Calculated properties

Formula  Space group  Case  Functional  Remark  Maximum first-shell Ge–neighbour separation r$_{max}$ [Å]
Ge2Si3C7  Amm2  at 2 GPa  r²SCAN+rVV10  doubtful: the result may have an error that comes from the set-up or the analysis  1.855